DFT results

threefold-coordinated Ge atom with one dangling bond and three Ge neighbours, near the interface between GeO₂ and Ge(001), 0.9 Å into the Ge from interface 1, total charge 0, reaction: Ge-H + HCl → Ge-Cl + H2 / r²SCAN (remark: one path at one site in one model; not checked against measurements) / ΔEIS relative to a lone neutral passivated DB and HCl gas: 0.21 eV / E(TS) w.r.t. isolated passivated site (q = 0) + gas-phase HCl: 1.88 eV / ΔE of the final state (reference: passivated site alone at q = 0 and free HCl): 0.81 eV / reaction energy ΔEr with non-interacting reactants and non-interacting products: 0.08 eV
three-coordinated Si defect (2 × Si, 1 × O neighbors) near the interface of Si(001) with Al₂O₃, 0.6 Å into the Si from interface 1, the upper (001) face of Si against Al2O3, total charge 0, reaction: among the atoms of Si-H + HCl, a step that breaks Si-H and O-H and forms Si-Cl, Al-O and H-H / r²SCAN (remark: one path at one site in one model; not checked against measurements) / ΔEIS relative to a lone neutral passivated DB and HCl gas: 0.03 eV